1. Na3IrO4 (Cmmm): r²SCAN E_form -1.45 eV atom⁻¹
2. Ta3Be2B4 (C2/m): r²SCAN E_form -0.74 eV atom⁻¹
3. tetragonal Al2Cu4TiMg (P4/mmm, No. 123): r²SCAN E_form -0.26 eV atom⁻¹
4. tetragonal CsBrF (I4/mmm, No. 139): r²SCAN+rVV10 E_form -2.00 eV atom⁻¹
5. Cd(NH3)2I2 (C2/m): r²SCAN+rVV10 E_form -0.53 eV atom⁻¹ [measured: Cd(NH3)2I2 (phase not stated): formation enthalpy -104 kcal/mol (298 K)]
6. monoclinic Pm3PrCe2N6 (C2/m, No. 12): r²SCAN E_form -1.67 eV atom⁻¹
7. tetragonal ordered ZrIn0.8Ga0.2 (P4/mmm, No. 123): r²SCAN E_form -0.47 eV atom⁻¹
8. C7H7CuINO2 (P21/c): r²SCAN+rVV10 E_form -0.29 eV atom⁻¹
9. trigonal NaCrS2O8 (P-3, No. 147): r²SCAN+U E_form -1.86 eV atom⁻¹
10. monoclinic Mg2AgNaBr6 (C2/c, No. 15): r²SCAN+rVV10 E_form -1.40 eV atom⁻¹
11. LiNbO3-type ScFeO3: r²SCAN+U E_form -2.79 eV atom⁻¹
12. tetragonal Ga2Pd7La3 (I4/mmm, No. 139): r²SCAN E_form -0.80 eV atom⁻¹